Computed values

When CdO7Si2Zr (C2) is calculated with hybrid DFT (HSE06), the calculated Eg is 5.47 eV. When B4TaW3 (Amm2) (+3% (100) biaxial strain) is calculated with SCAN, the calculated Eg is 0.00 eV. We ran HSEsol on S8SnW2 (P-3m1) and found that its calculated Eg is 0.00 eV. When MoTa6 (I4/mmm) is calculated with WC, the calculated Eg is 0.00 eV.